Simulation summary

## La$_2$HfO$_5$ (Pnma)
DFT-HSE06 results
calculated VBM–CBM gap: 5.59 eV

## WAlAs (Fdd2)
HSEsol results
heat of formation: -0.07 eV per atom

## FePd (I4$_1$/amd)
DFT-r2SCAN results
atomic volume: 13.8 Å^3/atom

## V$_6$CoGa (P4/mmm)
DFT-r2SCAN results
shear modulus μ: 69 GPa
modulus of elasticity: 173 GPa

## (001)-oriented La$_3$Al$_2$O$_7$ surface (I4/mmm)
r²SCAN+rVV10 results
surface energy per unit area: 1.13 J/m²

## Sc2HfTaCN3 (P4mm), spin-orbit: if heavy
the Boltzmann equation for a metal (r²SCAN, scaled by Ziman's formula, with PBEsol's spin-orbit correction) results
Ziman resistivity ρ$_e$-ph at T = 77 K (r²SCAN plus SOC correction, if any): 3.20 uOhm cm

## TiCd$_2$Sb (P4/nmm)
r²SCAN, from the optical spectrum results
intraband plasma frequency: 3.80 eV

## zinc-blende GaP (F-43m)
r²SCAN with the gap of HSE06, with independent particles results
highest principal refractive index n$_{max}$ (λ → ∞): 2.96
WDD single-effective-oscillator energy E$_o$: 5.3 eV